DFT results

- m-ZrO₂, complex formed by a Ge-on-Zr substitution and a N-on-O substitution, charge 0, spin 1/2, on the O site with 3 Zr at a mean 2.09 Å, about C1 symmetry, nucleus: O with 1 Ge at 1.86 Å and 2 Zr at 2.07 to 2.18 Å, 2.73 Å from the atom with the most spin: HSE06 (remark: this charge is never the stable one) a_iso(¹⁷O) -5.75 MHz, anisotropic ¹⁷O hyperfine coupling constant b (A∥ = a + 2b) -3.05 MHz, electric quadrupole interaction constant eQV_zz/h of O-17 -4.03 MHz, asymmetry parameter η 0.28, atomic spin population (Voronoi partitioning) 0.016 electrons, integrated s spin density inside the atomic PAW sphere 0.001 electrons
- the reaction NH* + O* → OH* + N* on Rh(100): rev-vdW-DF2 d(N–H) at the transition state for the bond being cleaved 1.20 Å, H-O bond length in the transition state (forming bond) 1.30 Å, TS imaginary mode frequency with a frozen slab (absolute value) 1086 1/cm, q_Bader(ads) at the TS -1.06 e, zero-point vibrational energy correction to the forward reaction barrier -0.09 eV
- reaction Cu(hfac)(cod)* → Cu(cyclo[CCH2CH2CHCHCH2CH2CH])(hfac)* + H* on Al/Cu-terminated θ-CuAl2(101), cod: 1,5-cyclooctadiene, hfac: hexafluoroacetylacetonate: r2SCAN+rVV10//rev-vdW-DF2 (remark: the same calculation in rev-vdW-DF2 missed its lab check; the surface itself rearranges; it probably has a faster way to split) forward activation barrier from the adsorbed reactant 1.61 eV, transition-state energy relative to the gas-phase reactant -1.23 eV
- OsAl (space group Pm-3m), Au on Al's site: r²SCAN Bader charge on Au -0.45 e, Au magnetic moment 0 μ_B, defect relaxation volume 4.9 Å^3, nearest Au–Os separation 2.63 Å, nearest Au–Al separation 3.01 Å
- interfacial N dangling bond backed by two Si and one Ga, with H added, in Si₃N₄ on the polar faces of GaN, Ga-face (0001) GaN/a-Si₃N₄ interface 1, 1.1 Å into the Si₃N₄: HISS (remark: one site in one model; a lower structure may be missing; a form with H as a separate proton is probably lower; not checked against measurements) energy gain on capture of a free H atom (positive if bound) without change of the charge state 0 4.32 eV, E_b vs. free H atom (E_F = E_V of GaN, positive when bound) 2.75 eV
- cyclo[CH(CH2CH3)CH2CH2CH2CH2] adsorbed on Al/Ru-terminated RuAl(110): rev-vdW-DF2 (remark: this method missed its lab check on binding energies) Gibbs free energy change on adsorption (harmonic) at 200 °C and 10 Pa 0.25 eV, Gibbs free energy change on adsorption (harmonic) at 300 °C and 10 Pa 0.53 eV, Gibbs free energy change on adsorption (harmonic) at 400 °C and 10 Pa 0.79 eV
- NiSi (space group Pnma), Cr-on-Si substitution, chemical potentials bounded by the elemental phases or spontaneous vacancy formation, competing compounds not considered: RPBE on r2SCAN geometries (remark: not checked against measurements) defect formation energy of dissolved Cr, Ni-rich chemical potentials, bulk Cr reference 0.83 eV, defect formation energy of dissolved Cr, Si-rich chemical potentials, bulk Cr reference 1.76 eV
- protolytic equilibrium [Ta(C₆H₄O₂)₂(OH)(H₂O)₂] ⇌ H⁺ + [Ta(C₆H₄O₂)₂(OH)₂]⁻ + H₂O in aqueous medium, ligand, in any protonation state: catecholate: ωB97M-V/SMD//B3LYP-D4 with no outer waters and a literature proton hydration energy (remark: this method missed its lab check; the method's mean absolute error on like measurements is 4.1 log units) pKa value at 25 °C -4.7, ΔG°_rxn(25 °C) -27.0 kJ/mol